Calculated properties

Within RPBE//rev-vdW-DF2, the decomposition of surface-bound N2H4 to surface-bound NH2NH and H on Rh(111) with 4.0 coadsorbed NH per nm² (1.01 nm² cell) is found to have an activation energy (E_a) relative to the adsorbed reactant state of 1.08 eV, an E_a,rev (from separately adsorbed products) of 0.99 eV and a change in apparent activation energy relative to the clean surface, both measured from the gas phase of 0.39 eV.
Within rev-vdW-DF2, the reaction SiHCl3* → SiCl3* + H* on Ru(0001) (remark: this method missed its lab check; it probably has a faster way to split; the saddle is mainly another motion than the bond's breaking) is found to have an activation energy (E_a) relative to the adsorbed reactant state of 0.12 eV and an apparent activation barrier, referenced to the gas-phase reactant of -0.45 eV.